DFT results

Formula & Symmetry & Case & Theory & Remark & Result & measured \\
\hline
the gas-phase reaction Co(acac)3 → Co(acac)2 + acac & - & acac: acetylacetonato & a collision-limit estimate on PBE0-D3(BJ) & not checked against measurements; the functionals disagree widely & log10(k∞,max/s⁻¹) at 200 °C 6.4; log10(k∞,max/s⁻¹) at 300 °C 9.4; log10(k∞,max/s⁻¹) at 400 °C 11.5 & - \\
VIr3 & Pm-3m & - & RPBE & - & unit cell dimension a 3.8513 Å & a = 3.812 Å (L1_2) \\
MeOH adsorbed on fluorinated rutile SnO2(110), with 4.7 terminal F and 4.7 bridging F per nm² & - & coverage 0.78 per nm², intact & RPBE-D3//r2SCAN+rVV10 & not checked against measurements; depends on the slab's thickness & adsorption energy E$_{ads}$ (negative = exothermic) -0.43 eV & - \\
free-standing (110) film of 10 cation layers cut from zinc blende (F-43m) AlN & - & indexed on a 4.4 × 4.4 × 4.4 Å cell, 2×2 cell, with 3 HF taken up on each face per 54 Å² cell & r2SCAN on r2SCAN+rVV10 geometries & not checked against measurements; sensitive to the arrangement of H & absolute electrostatic potential energy difference between the vacuum regions on either side of the slab 0.00 eV & - \\